First-principles data

DFT-r2SCAN run on Sc5IrPt4 (P4/mmm) finished: E_f = -1.26 eV atom⁻¹
DFT-r2SCAN run on Heusler Co2FeSn finished: ε_2^inter(3 eV) = 13, ε_2^inter(5 eV) = 7.0
r²SCAN+rVV10 run on tetragonal dipotassium hexachlororhenate (P4/mnc) finished: shortest Re–Cl bond length = 2.36 Å, shortest K–Cl bond length = 3.26 Å
DFT-r2SCAN run on La4PtAg3 (Pmm2) finished: width of the photon-energy range with hyperbolic dispersion = 0.00 eV, average interband ε₂ between 800 and 2500 nm = 37
DFT-r2SCAN run on Ra2AmF8 (C2/m) finished: E_above_hull = 0.0 meV atom⁻¹, cohesive energy of the solid = 5.00 eV atom⁻¹, ρ_calc = 7.72 g/cm^3, formation energy with SOC = -3.918 eV atom⁻¹
DFT-r2SCAN run on cadmium(II) selenide (CdSe) (Fm-3m) finished: lightness in the CIE L*a*b* color space = 65, a* = -2, b* = -2, CIE 1976 a,b chroma = 3
DFT-r2SCAN run on La3Pd2Si2N3 (I4/mmm) finished: plasma frequency = 3.68 eV, root-mean-square Fermi velocity = 4.74 ×10⁵ m/s, product of electrical resistivity ρ and carrier mean free path λ = 18.2 ×10⁻¹⁶ Ω m², minimum plasma frequency = 2.39 eV, plasma frequency along the direction where it is highest = 4.18 eV, electrical resistivity times electron mean free path (ρ·λ) for transport along the best axis = 14.2 ×10⁻¹⁶ Ω m²
DFT-r2SCAN run on Ba2La3Sn4 (P21/c) finished: modulus of rigidity = 25.5 GPa, Young's modulus (Y) = 63.5 GPa, negative ratio of transverse to axial strain = 0.25, ρ_calc = 5.89 g/cm^3, bulk modulus −V(∂P/∂V) = 41.8 GPa, elastic anisotropy (universal index) = 0.22
DFT-r2SCAN run on ScNiRhIr (Pmmm) finished: ρλ figure of merit along the worst transport axis = 8.52 ×10⁻¹⁶ Ω m²
r²SCAN+rVV10 shifted to the HSE06 gap run on Cs4CdSb2 (R-3m) finished: n(0) = 2.36, ε_∞ = 5.59, refractive index n (λ = 589 nm) = 3.13, optical birefringence (λ → ∞) = 0.490, birefringence at a wavelength of 589 nm = 1.171, direct optical absorption onset E_onset at 1 μm⁻¹ = 1.98 eV
r²SCAN shifted to the HSE06 gap run on Ac2TiP2N6 (R-3m) finished: n_⊥c (λ = 589 nm) = 2.91, refractive index n in the crystallographic c direction at λ = 589 nm = 2.82
DFT-r2SCAN run on TaWAl2 (Pm) finished: average Bader charge of Ta = 0.00 e, average Bader charge of W = -1.41 e, average Bader charge of Al = 0.71 e